Simulation summary

formula; space group; system; method; remark; result
amorphous WO3 with an OH density of 4.1 nm⁻², as a model of native W oxide; -; MoO2Cl2 adsorbed, 1.46 nm² surface unit cell; transition-state theory on optB88-vdW//r2SCAN+rVV10; "not checked against measurements; one patch of a glass that a learned potential made"; "Arrhenius desorption activation energy of the intact molecule at 250 °C 0.65 eV; log10 k_des (k_des in s⁻¹) for desorption of the intact molecule at 150 °C 9.2; log10 k_des (k_des in s⁻¹) for desorption of the intact molecule at 250 °C 10.7; log10 k_des (k_des in s⁻¹) for desorption of the intact molecule at 350 °C 11.7; log10 k_des (k_des in s⁻¹) for desorption of the intact molecule at 450 °C 12.4"
amorphous In-Ga oxide (In:Ga = 3:1); -; "In atom (bonded to 6 O; 2.51 Å from the defect) at interstitial H (charge +1; as a hydroxyl; nearest metals In at 2.5 Å, In at 2.7 Å, In at 2.7 Å, In at 2.9 Å and In at 3.2 Å)"; r²SCAN; "such values missed their lab check, which had only other elements; a learned potential made the glass"; "¹¹⁵In C_Q 147 MHz; electric-field-gradient (EFG) asymmetry η 0.78"
the reactant complex of the gas-phase ligand exchange Al(CH3)2Cl + SiH2Cl2 → AlH(CH3)Cl + SiHCl2CH3; -; singlet; PBE0-D3(BJ)//ωB97X-D3(BJ); not checked against measurements; relative enthalpy at 298 K (vs. separated reactants) -33.4 kJ/mol
gas-phase dissociative ionization e⁻ + Mo(EtCp)(CO)(NO) → Mo(EtCp)(NO) + CO⁺ + 2 e⁻; -; -; B2GP-PLYP-D3(BJ)//ωB97X-D3(BJ); "not checked against measurements; the double hybrid and the other functionals disagree; a ground state's spin is unsure; spin-contaminated"; 0 K thermochemical limit for the reaction 17.21 eV
clean Si(001) 2×1; -; "reaction GeH4(g) → GeH3* + H* (dissociative adsorption; GeH3 goes to the P atom and H to the Si atom) at the two atoms of one dimer (bare Si and bare P), surface cell area 2.36 nm²"; transition-state theory on HSE06-D3(BJ)//r2SCAN+rVV10; "r2SCAN+rVV10 missed its lab check on barriers; its electronic state is in doubt"; "log10 r (r in s⁻¹ per free site), from the gas phase at 1 Torr and 400 °C 1.7; log10 r (r in s⁻¹ per free site), from the gas phase at 1 Torr and 600 °C 2.0; log10 r (r in s⁻¹ per free site), from the gas phase at 1 Torr and 800 °C 2.3; log10 r (r in s⁻¹ per free site), from the gas phase at 1 Torr and 1000 °C 2.5"
Cl loss from MoO2Cl2* to form MoO2Cl* and Cl* on the Si-terminated (112) facet of tetragonal-phase MoSi2 already carrying 16.9 Si adatoms per nm²; -; 1.24 nm² surface supercell; harmonic transition-state theory on r2SCAN+rVV10//rev-vdW-DF2; "the same calculation in rev-vdW-DF2 missed its lab check on clean surfaces' barriers; the layer has a lower arrangement that the search missed; the surface itself rearranges; counts from the reactant's rearranged layer; may be too fast, as any rise to the separated fragments isn't counted"; log10 of the reactive sticking coefficient at 300 °C 0.0
amorphous In-Ga-Zn oxide (In:Ga:Zn = 5:1:6); -; O atom (bonded to 3 In at 2.08 to 2.14 Å), defect-free, quenched sample 3; r²SCAN; "such values missed their lab check; a learned potential made the glass"; "¹⁷O QCC (C_Q) 3.56 MHz; electric-field-gradient (EFG) asymmetry η 0.52"
bare (110) face of tungsten; -; "reaction Mo(PhEt)2 → C16H19Mo* + H* (by C-H scission; Mo(PhEt)2 = bis(ethylbenzene)molybdenum) at a full inhibitor layer of butylphosphonic acid (bound by BuPO3H2 → PC4H10O3* + ½ H2; 5.4 per nm²), 1.48 nm² surface unit cell, gas-phase pressure of 10 Pa"; transition-state theory on r2SCAN+rVV10; "not checked against measurements; from a constrained structure, not a true saddle; with estimated vibrations"; "log10 of the prefactor of the reaction from the adsorbed state in s⁻¹ at 250 °C 11.6; log10 of the rate constant from the adsorbed state in s⁻¹ at 250 °C -53.8"
Y-substituted polar orthorhombic HfO2 with Y on 12.5% of cation sites and 3.12% of the O sites vacant to compensate it; -; (001) thin film under 0% epitaxial strain, equal biaxial, one Hf28Y4O62 SQS supercell, single-domain, Cartesian 1 along the longest lattice vector of the polar cell, 3 along +P with fluorite as the zero of polarization; LDA; not checked against measurements; "piezoelectric coefficient e33 -0.83 C m⁻²; piezoelectric coefficient e31 0.21 C m⁻²; piezoelectric coefficient e32 -0.96 C m⁻²; piezoelectric coefficient e15 0.33 C m⁻²; piezoelectric coefficient e24 0.75 C m⁻²"
2H-AlN; -; interstitial oxygen, charge -2, atom: N with 4 Al at 1.82 to 1.96 Å, 2.4 Å from the defect; HSE06 ΔSCF on r2SCAN geometries; such values missed their lab check; N 1s core-level shift (CLS) referenced to the ideal bulk crystal -1.71 eV
ruthenium phosphide Ru2P; Pnma; crystal structure from r2SCAN, cell edges b, a, c in order of increasing length; LAK; -; G/A (ballistic) across (111) 0.320 ×10¹⁵ S/m²
free-standing (101) slab of tetragonal (P42/nmc) Hf0.5Zr0.5O2 with 6 cation layers; -; indexed on a 3.6 × 3.6 × 5.2 Å cell, Hf and Zr in alternate planes, bare, doped with 2 Y for Hf and 1 O vacancy per 45 Å² cell, dopants in the middle layers; PBEsol on r2SCAN+rVV10 geometries; "not checked against measurements; the doped film is only metastable"; "dopant formation energy with bixbyite Y2O3 as source and monoclinic HfO2 as sink -0.216 eV per Y; magnitude of the doping-induced change in the vacuum-level step 0.43 eV"
In-Ga-Zn oxide (amorphous, 2:2:1 metal atomic ratio); -; "O atom (bonded to 2 In and 2 Ga; 3.56 Å from the defect) at interstitial H (charge -1; as H on metal; nearest metals Zn at 1.6 Å, In at 2.3 Å, In at 2.6 Å, Ga at 3.4 Å and In at 3.6 Å)"; r²SCAN; "such values missed their lab check; a learned potential made the glass; usually not the lowest form at this charge; the sign means little, as η is near 1"; "¹⁷O QCC (C_Q) -2.68 MHz; electric-field-gradient (EFG) asymmetry η 0.98"
1T-HfS2; -; interstitial chlorine, chemical potentials referenced to the elemental phases; rev-vdW-DF2 with HSE06 band edges; "a lower state may be missing; the guest may have taken a host atom's site; not converged with the cell's size; not checked against measurements"; "midgap formation energy 0.45 eV; equilibrium charge state for a mid-gap Fermi level 1 e"
calcium fluoride CaF2; Fm-3m; interstitial magnesium, at the chemical-potential limit giving the lowest formation energy, Δμ(Mg) = 0 eV (elemental reference); r2SCAN with HSE06 band edges; "a lower state may be missing; not checked against measurements"; "defect formation energy ΔH_D,q (q = +2, E_F = E_V) -10.52 eV; defect formation energy ΔH_D,q (q = +1, E_F = E_V) -2.29 eV; midgap formation energy -1.07 eV"
CHNC* → CH* + CN* step on the Si-terminated IrSi(011) surface, indexed with b < a < c; -; -; optB88-vdW//rev-vdW-DF2; not checked against measurements; energy of reaction with all species adsorbed separately 0.43 eV
α-cristobalite SiO2(101) surface with 4.9 single silanol groups per nm²; -; "Si atom (in Cl3H2HfO3Si; bonded to O and 3 Cl) of the adsorbed product of the step Hf-O-H* + SiCl4 → Hf-O-SiCl3* + HCl (earlier: HfCl4 binds at O-H and loses Cl as HCl, then H2O replaces the grafted group's Cl with OH, releasing HCl (three times)), adsorption density 0.61 nm⁻²"; HSE06 ΔSCF on r2SCAN+rVV10 geometries; "its lab check passed, but had no case like this; the product may have lower forms"; "silicon 2p3/2 ionisation energy referred to the adsorbate-free surface's vacuum level after calibration against a single measured line 108.99 eV; silicon 2p3/2 core-electron binding energy shift (ΔCEBE) from the same level in the substrate 0.30 eV"
In-Ga-Zn oxide (amorphous, 5:1:3 metal atomic ratio); -; O atom (neighbours Zn at 1.96 Å (which has 4 O), Zn at 2.02 Å (5 O), In at 2.13 Å (6 O), In at 2.16 Å (6 O)), pristine, quenched model 2; HSE06 ΔSCF on r2SCAN geometries; "not checked against measurements; a learned potential made the glass"; E_B(O 1s) − ⟨E_B(O 1s, defect-free film)⟩ -0.13 eV
the gas-phase dissociative electron attachment e⁻ + IrBr(CO)3 → IrBr(CO)2⁻ + CO; -; -; PBE0-D3(BJ)//ωB97X-D3(BJ); not checked against measurements; 0 K thermochemical limit for the reaction -0.52 eV
dissociation of adsorbed CHCHCCHCHC into adsorbed CCHCHCCHC and H on Ru(10-11); -; -; harmonic transition-state theory on optB88-vdW//rev-vdW-DF2; the same calculation in rev-vdW-DF2 missed its lab check on barriers; "log₁₀ of the forward rate constant k_f (s⁻¹) at 200 °C 9.0; log₁₀ of the forward rate constant k_f (s⁻¹) at 300 °C 9.8; log₁₀ of the forward rate constant k_f (s⁻¹) at 400 °C 10.3; common logarithm of the rate constant of the back reaction in s⁻¹ per site, at 300 °C and unit coverages 5.0"
acac ligand loss from AlH2(acac)* to give AlH2* and acac* on IrAl(110) with Al/Ir termination; -; acac: acetylacetonate; rev-vdW-DF2; "this method puts whole depositions too far uphill; a bond is so stretched that an adsorbate may be little more than its pieces"; energy of reaction with all species adsorbed separately 1.39 eV
RuH(PF3)3* dissociation to RuH(PF3)2* + PF3* over the Ru/Si-terminated CsCl-type RuSi(110) slab; -; -; harmonic transition-state theory on optB88-vdW//rev-vdW-DF2; the same calculation in rev-vdW-DF2 missed its lab check on barriers; "log₁₀ of the forward rate constant k_f (s⁻¹) at 200 °C 3.7; log₁₀ of the forward rate constant k_f (s⁻¹) at 300 °C 5.3; log₁₀ of the forward rate constant k_f (s⁻¹) at 400 °C 6.3; common logarithm of the rate constant of the back reaction in s⁻¹ per site, at 300 °C and unit coverages 4.5"
OH⁻-induced splitting of SiH2(OH)-Ge(SiH3)3 (SiGe model cluster) at its Si–Ge bond under aqueous conditions; -; 3 extra explicit H2O, [etchant] = 1 M, direct route, no adduct; LC-ωPBE-D3(BJ)/SMD//B3LYP-D4; "this method missed its lab check; the change with temperature is unreliable; ωB97M-V's barriers for Ge and SiGe are far above those from measured etch rates"; log10 of the pseudo-first-order Eyring rate constant per bond in s⁻¹ at 80 °C and 1 mol/L etchant 2.9
indium gallium zinc oxide InGaZnO4; P2/m; fluorine-hydrogen pair (F(i)–H(i)), ordered cation arrangement, net magnetization 1 μB (q = +1), 0 μB (q = 0); r²SCAN; "the same atoms are lower as another defect; one charge would lose its carrier to a band"; "configuration-coordinate difference ΔQ between the q = +1 and q = 0 equilibrium geometries 3.30 amu^½ Å; largest atom displacement on changing charge state, +1/0 0.23 angstrom"